| Crystal | Symmetry | Theory | Result |
|---|---|---|---|
| Cl6 In2 Rb1 Y1 | #146 | HSE06 | lattice parameter a 7.871 angstrom; lattice parameter c 20.00 angstrom; mass density 2.864 g cm⁻³; mean distance to the closest neighbouring atom 2.806 angstrom |
| Cd3ZnSe3Te | Pmm2 | PBEsol | lattice parameter a 4.281 angstrom; b-axis length 4.310 angstrom; lattice parameter c 12.20 angstrom; mass density 5.662 g cm⁻³; mean distance to the closest neighbouring atom 2.600 angstrom |
| Fe1 Hf1 Pd6 | #123 | PBEsol | lattice parameter a 3.896 angstrom; lattice parameter c 7.774 angstrom; mass density 12.29 g cm⁻³; mean distance to the closest neighbouring atom 2.726 angstrom; shortest Hf nearest-neighbour distance 2.755 angstrom; maximum first-shell Hf–neighbour separation r_max 2.787 angstrom |
| Mn2Co4AlGe | P4/mmm | r2SCAN | lattice parameter a 4.011 angstrom; lattice parameter c 5.675 angstrom; mass density 8.099 g cm⁻³; mean distance to the closest neighbouring atom 2.453 angstrom; shortest Ge nearest-neighbour distance 2.449 angstrom; maximum first-shell Ge–neighbour separation r_max 2.449 angstrom |